First-principles data

Task: estimate the PET-OMat-S (machine-learned potential) result for Zn5Se2Te3 (R3m).
Answer: E_form -0.55 eV per atom

Task: estimate the DFT-PBEsol result for a sheet of Sn2SSe.
Answer: E_form -0.37 eV per atom